α-GeSe (Pnma), (001) surface / r²SCAN+rVV10 / γ_surf 0.35 J/m2
ScAlCO(10-10) (P63mc) / r2SCAN meta-GGA / γ_surf 1.62 J/m2
TaFeB3(111) (Cmcm) / r2SCAN meta-GGA / γ_surf 2.32 J/m2
Ba4In6O13(211) (Iba2) / DFT (PBEsol) / γ_surf 0.88 J/m2
Fe4CoAl(10-11) (P3m1) / r2SCAN meta-GGA / γ_surf 2.45 J/m2
La3ScO6(0001) (R-3) / r2SCAN meta-GGA (remark: perhaps lowered by a distortion) / γ_surf 1.03 J/m2
L12 FeNi3(100) / r2SCAN meta-GGA / γ_surf 2.61 J/m2
Fe5Ni7(31-2) (C2/m) / r2SCAN meta-GGA / γ_surf 2.23 J/m2
cubic lithium bismuthide(111) / r2SCAN meta-GGA / γ_surf 0.44 J/m2
GaAs (gallium(III) arsenide), (110) surface / r²SCAN+rVV10 / γ_surf 0.86 J/m2 [expt.: surface energy 0.87 J/m² ((110) face, fracture energy, fracture experiments)]
SmPt2Si2 (P4/nmm), (112) surface / r2SCAN meta-GGA / γ_surf 1.34 J/m2
ZrTa2C3(103) (Immm) / r2SCAN meta-GGA / γ_surf 1.72 J/m2
W4MoO12(310) (I4/mmm) / r2SCAN meta-GGA / γ_surf 1.01 J/m2
Lu2FeAl3(01-12) (R-3m) / r2SCAN meta-GGA / γ_surf 1.59 J/m2
cryolite-type trisodium hexahydroaluminate(001) / r2SCAN meta-GGA / γ_surf 0.42 J/m2
Cu6I5Br(22-1) (Cm) / r²SCAN+rVV10 / γ_surf 0.28 J/m2